First-principles data

compound & space group & theory & result \\
\hline
kesterite Ag2ZnSiS4 & - & MS-PBEl & mean atomic volume 21 A^3/atom \\
CaYCuGa & F-43m & DFT-PBEsol & compression modulus 60 GPa \\